The (11-20) surface of α-GeTe (space group R3m) (4.2 Å film) was studied in GGA-PBE, where its electron affinity (EA) equals 4.06 eV. Experimentally, GeTe (R3m) has an electron affinity of 4.2 eV (2e+20 carriers per cm³, from Al-Al2O3-GeTe junction, tunnelling).
Within r²SCAN, a sheet of PtSe₂ is found to have an electron affinity (EA) of 4.38 eV.
The (001) face of CsI₃ (space group No. 62) (slab thickness = 15.7 Å) was studied in HSE06, where its electron affinity (EA) equals 3.96 eV.
A (100) film of BaHCl (approx. thickness 9 Å, Sr instead of the outermost Ba) was studied in GGA-PBEsol, where its electron affinity (EA) equals 1.68 eV.
Within r²SCAN, the (010) surface of Sc4InN5 (space group Immm) (9.0 Å film) is found to have an electron affinity (EA) of 2.87 eV.
Within GGA-PBEsol, the (112̄0) face of ordered Mg₀.₅Zn₀.₅Se (space group No. 156) (slab thickness = 6.1 Å) is found to have an electron affinity (EA) of 3.47 eV.
Within PBE+D3(BJ), a sheet of ordered Hf₀.₅Zr₀.₅Se₃ (space group No. 6) (number of layers: 1) (remark: doubtful) is found to have an electron affinity (EA) of 5.01 eV.
Within GGA-PBEsol, the (112̄0) face of ZnHgSSe (space group No. 160) (slab thickness = 8.1 Å) is found to have an electron affinity (EA) of 4.51 eV.
The (100) face of beta-LiGaO₂ (slab thickness = 13.5 Å) was studied in HSE06, where its electron affinity (EA) equals 3.18 eV.
Within r2SCAN+rVV10, a sheet of CdCl₂ (space group No. 115) (5 monolayers) is found to have an electron affinity (EA) of 4.56 eV.
Within HSE06@PBE, the (101̄0) face of SrCa₂F₆ (space group No. 164) (slab thickness = 10.2 Å) is found to have an electron affinity (EA) of 1.20 eV.
Within GGA-PBEsol, the (112̄0) face of ordered Sc₀.₅In₀.₅N (space group No. 166) (slab thickness = 9.8 Å) is found to have an electron affinity (EA) of 3.81 eV.